Ca2Mg7 in R-3m by r2SCAN meta-GGA => unscreened free-electron (Drude) plasma energy 4.24 eV, smallest eigenvalue of the unscreened plasma frequency tensor 4.02 eV, lowest plasmon energy ħω_pl 10.09 eV, plasmonic quality factor −ε1/ε2 at 633 nm 1.5, solar absorptivity of the opaque material 21 %, VLT (10 nm film) 33 %
ScSn2 in Cmmm by r2SCAN meta-GGA => unscreened free-electron (Drude) plasma energy 4.52 eV, smallest eigenvalue of the unscreened plasma frequency tensor 4.06 eV, lowest plasmon energy ħω_pl 14.28 eV, plasmonic quality factor −ε1/ε2 at 633 nm 0.07, solar absorptivity of the opaque material 37 %, VLT (10 nm film) 17 %
YSc3Au4 in R-3m by r2SCAN meta-GGA => unscreened free-electron (Drude) plasma energy 4.19 eV, smallest eigenvalue of the unscreened plasma frequency tensor 4.10 eV, lowest plasmon energy ħω_pl 11.96 eV, plasmonic quality factor −ε1/ε2 at 633 nm 0.54, solar absorptivity of the opaque material 41 %, VLT (10 nm film) 56 %
CoRhIr2 in I4/mmm by r2SCAN meta-GGA => unscreened free-electron (Drude) plasma energy 6.45 eV, smallest eigenvalue of the unscreened plasma frequency tensor 5.94 eV, plasmonic quality factor −ε1/ε2 at 633 nm 0.51, solar absorptivity of the opaque material 24 %, VLT (10 nm film) 8 %, hyperbolic bandwidth 0.00 eV
MgHfPdAu in F-43m by r2SCAN meta-GGA => unscreened free-electron (Drude) plasma energy 5.93 eV, lowest plasmon energy ħω_pl 11.89 eV, plasmonic quality factor −ε1/ε2 at 633 nm 0.74, solar absorptivity of the opaque material 34 %, VLT (10 nm film) 50 %, ⟨ε2^inter⟩ (800–2500 nm) 30
Ta3Mo13 in Amm2 by r2SCAN meta-GGA => unscreened free-electron (Drude) plasma energy 7.17 eV, smallest eigenvalue of the unscreened plasma frequency tensor 7.05 eV, lowest plasmon energy ħω_pl 11.04 eV, plasmonic quality factor −ε1/ε2 at 633 nm 0.03, solar absorptivity of the opaque material 34 %, VLT (10 nm film) 15 %
YRhGe3 in I4mm by r2SCAN meta-GGA => unscreened free-electron (Drude) plasma energy 4.07 eV, lowest plasmon energy ħω_pl 16.71 eV, plasmonic quality factor −ε1/ε2 at 633 nm 0.06, solar absorptivity of the opaque material 42 %, VLT (10 nm film) 20 %, hyperbolic bandwidth 0.00 eV
Mn2RhPt in I4/mmm by r2SCAN meta-GGA => unscreened free-electron (Drude) plasma energy 3.86 eV, smallest eigenvalue of the unscreened plasma frequency tensor 3.24 eV, lowest plasmon energy ħω_pl 21.73 eV, solar absorptivity of the opaque material 40 %, VLT (10 nm film) 9 %, hyperbolic bandwidth 0.00 eV
Rh5AuIn4 in P4/mmm by r2SCAN meta-GGA => unscreened free-electron (Drude) plasma energy 3.91 eV, smallest eigenvalue of the unscreened plasma frequency tensor 3.45 eV, lowest plasmon energy ħω_pl 12.02 eV, plasmonic quality factor −ε1/ε2 at 633 nm 0.05, solar absorptivity of the opaque material 43 %, VLT (10 nm film) 26 %
SrYRh2 in P4/mmm by r2SCAN meta-GGA => unscreened free-electron (Drude) plasma energy 5.43 eV, smallest eigenvalue of the unscreened plasma frequency tensor 5.08 eV, lowest plasmon energy ħω_pl 10.79 eV, plasmonic quality factor −ε1/ε2 at 633 nm 0.33, solar absorptivity of the opaque material 40 %, VLT (10 nm film) 42 %
Eu4AsSe3 in I4/mmm by r2SCAN+rVV10 => unscreened free-electron (Drude) plasma energy 1.42 eV, smallest eigenvalue of the unscreened plasma frequency tensor 1.23 eV, lowest plasmon energy ħω_pl 11.86 eV, solar absorptivity of the opaque material 77 %, VLT (10 nm film) 69 %, hyperbolic bandwidth 0.00 eV
RuIrO4 in I4_1md by r2SCAN meta-GGA => unscreened free-electron (Drude) plasma energy 1.98 eV, smallest eigenvalue of the unscreened plasma frequency tensor 1.39 eV, lowest plasmon energy ħω_pl 8.57 eV, plasmonic quality factor −ε1/ε2 at 633 nm 0.28, solar absorptivity of the opaque material 59 %, VLT (10 nm film) 68 %